First-principles data

BEEF-vdW predicts that BaGeMgO₄ (I4̄) (compare: mixture) has a formation energy in BEEF-vdW of -2.404 eV per atom, a spread of the formation energy over BEEF-vdW's ensemble of 0.241 eV per atom, a spread of the energy above the mixture of its competing phases of 10 meV per atom and a share of the ensemble in which it lies below the mixture of its competing phases of 0.0 %.